DFT results

interstitial N at the coincidence interface of IrAl(110) with O-terminated α-quartz SiO2(0001), most stable interstitial site, one solute atom per 1.27 nm², matched at 10:6 surface cells, rotated by 0°, SiO2 strained by 1.4% and -0.6% by r²SCAN (remark: not checked against measurements; an idealized interface, with no sites tried inside the SiO2; the partner has distorted; the host has moments that may be an artifact) → segregation energy from an interstitial site in bulk IrAl (negative if bound) -3.55 eV